compound, space group, case, method, result
cubic TlTe, "Fm3̄m, cubic", -, r2SCAN+rVV10, magnetic moment per atom 0.00 μ_B/atom
triclinic TcReTl₂S₄, "P1, triclinic", -, r2SCAN+rVV10, shear modulus 14 GPa; Young's modulus 38 GPa
monoclinic Au₂SbAsTe₂, "Cc, monoclinic", -, HSE06, computed minimum vertical gap between the valence and conduction bands 0.79 eV
orthorhombic Sn₃La₂Pb₃S₁₂, "Pmc2₁, orthorhombic", -, r2SCAN+rVV10, ΔE_f -1.08 eV/atom
orthorhombic CdAgCsTe₂, "Pnma, orthorhombic", temperature: 300, HSE06+D3, "component of the lattice thermal conductivity tensor along c at 300 K (DFT-HSE06, BTE) 0.65 W/m-K"
Bi3Os3O11, Pn-3, (110) surface, r²SCAN, surface energy per unit area 1.21 J m⁻²
orthorhombic Ga₃ZnCd₂As₃S₃, "Pmm2, orthorhombic", -, HSE06, magnetic moment per atom 0.00 μ_B/atom
orthorhombic Re₂WZr₆, "Cmcm, orthorhombic", -, revTPSS, magnetic moment per atom 0.00 μ_B/atom
orthorhombic Zn₃HgSe₄, "Pmn2₁, orthorhombic", -, r2SCAN+rVV10, "lattice thermal conductivity κ_a at 300 K from r2SCAN BTE calculations 2.83 W/m-K; b-axis lattice thermal conductivity at 300 K from the Boltzmann transport equation with r2SCAN 2.27 W/m-K; c-axis κ_lat at 300 K from first-principles Boltzmann transport (r²SCAN) 2.83 W/m-K; Λ at κ_cum/κ_L = 0.5 (r2SCAN phonon BTE, 300 K) 59.4 nm; direction-averaged phonon thermal conductivity of the isotopically pure crystal at 300 K from the Boltzmann transport equation with r2SCAN 2.68 W/m-K; four-phonon scattering fraction for heat-carrying modes at 300 K from the Boltzmann transport equation with r2SCAN 19.4 %"
Ga2Se5, C2, "temperature: 900, bands: hse06, carriers: holes, doping: 19", "AMSET without the carriers' screening of phonons (r2SCAN's bands fitted to HSE06's, with spin-orbit coupling)", "AMSET-calculated hole mobility μ_h at 900 K 3 cm²/Vs; AMSET hole mobility along the second-best axis at 900 K 4 cm²/Vs; relative contribution of polar optical phonons to hole scattering in the pure crystal at 900 K 94 %; Fröhlich scattering rate for holes in the pristine material at 900 K 406.0 per ps; μ_h (p = 10¹⁹ cm⁻³, 900 K, AMSET) 2 cm²/Vs; hole conductivity σ_p from AMSET (10¹⁹ holes/cm³, 900 K) 4 S/cm"
orthorhombic Co₃P, "Pnma, orthorhombic", (210) facet, r²SCAN, surface energy per unit area 1.66 J m⁻²
monoclinic Re₂Rb₄O₉, "P2₁, monoclinic", -, r2SCAN0, ΔE_f -1.87 eV/atom